Simulation summary

According to r2SCAN+rVV10, α-MoO3(010) (initially bare) at a coverage of 10.8 HF/nm² (in-plane supercell area: 1.29 nm2) (remark: a rebuilt layer, which a real surface needn't reach; the slab may be too thin) has a mean Bader charge (added H bonded to 1 O) of 0.68 e. At the r2SCAN+rVV10 level, fluorinated bixbyite Y2O3(111), with 3.1 bridging F per nm², after adsorbing 1.0 HF per nm² (1.94 nm² cell) shows a mean Bader charge (added H bonded to 1 O) of 0.56 e and a mean H-O bond length (added H bonded to 1 O) of 0.963 Å. At the r2SCAN+rVV10 level, pristine a-Al2O3 after substitution of S for 14.4 O/nm² (in-plane supercell area: 1.11 nm2) (remark: a rebuilt layer, which a real surface needn't reach; one patch of a glass that a learned potential made; the slab may be too thin) shows a mean Bader charge (added S bonded to 3 Al, with at least one of those over 0.6 Å above it) of -1.60 e and a mean S-Al bond length (added S bonded to 3 Al, with at least one of those over 0.6 Å above it) of 2.292 Å. According to r2SCAN+rVV10, the diamond(100)-(2×1) surface with H on both atoms of every dimer, one each, following adsorption of 4.0 HCl per nm² (in-plane supercell area: 1.01 nm2) (remark: a rebuilt layer, which a real surface needn't reach) has a mean Bader charge (added Cl bonded to 1 H) of -0.36 e and a mean Cl-H bond length (added Cl bonded to 1 H) of 1.305 Å. At the r2SCAN+rVV10 level, the clean Ag(111) surface after uptake of 6.9 F atoms/nm² (in-plane supercell area: 0.86 nm2) shows a mean Bader charge (added F bonded to 3 Ag, in an fcc hollow) of -0.68 e and a mean F-Ag bond length (added F bonded to 3 Ag, in an fcc hollow) of 2.255 Å. At the r2SCAN+rVV10 level, GaN(10-10), with one F on each top Ga and one H on each top N, after adsorbing 8.1 HF per nm² (0.99 nm² cell) (remark: a rebuilt layer, which a real surface needn't reach) shows a mean Bader charge (added F bonded to 1 Ga) of -0.74 e and a mean F-Ga bond length (added F bonded to 1 Ga) of 1.789 Å. According to r2SCAN+rVV10, initially adsorbate-free CoSi2(111) with an outermost Si-Co-Si trilayer, bearing 8.2 adsorbed N atoms per nm² (in-plane supercell area: 1.10 nm2) (remark: a rebuilt layer, which a real surface needn't reach) has a mean Bader charge (added N bonded to 3 Si) of -2.36 e and a mean N-Si bond length (added N bonded to 3 Si) of 1.763 Å. According to r2SCAN+rVV10, α-quartz SiO2(10-10) with 7.6 vicinal silanols per nm², after adsorbing 3.1 HF per nm² (1.31 nm² cell) has a mean Bader charge (added H bonded to 1 O) of 0.62 e and a mean H-O bond length (added H bonded to 1 O) of 0.977 Å. According to r2SCAN+rVV10, hexagonal La2O3(0001) + 5.8 HCl/nm² (adsorbed on the bare surface) (in-plane supercell area: 1.20 nm2) (remark: a rebuilt layer, which a real surface needn't reach) has a mean Bader charge (added Cl bonded to 3 La) of -0.75 e and a mean Cl-La bond length (added Cl bonded to 3 La) of 2.975 Å. At the r2SCAN+rVV10 level, Ge(110), with one H on each top Ge atom, after replacing 4.4 H per nm² by Br (1.36 nm² cell) shows a mean Bader charge (added Br bonded to 1 Ge) of -0.46 e and a mean Br-Ge bond length (added Br bonded to 1 Ge) of 2.340 Å. According to r2SCAN+rVV10, HBr-covered GaAs(110) (2.2 HBr/nm², initially bare) (in-plane supercell area: 1.35 nm2) has a mean Bader charge (added H bonded to 1 As) of -0.16 e and a mean H-As bond length (added H bonded to 1 As) of 1.505 Å. At the r2SCAN+rVV10 level, initially clean rutile SnO2(110) with 7.0 adsorbed HBr molecules per nm² (in-plane supercell area: 1.29 nm2) (remark: a rebuilt layer, which a real surface needn't reach; sensitive to the slab's thickness) shows a mean Bader charge (added Br held by hydrogen bonds alone) of -0.60 e.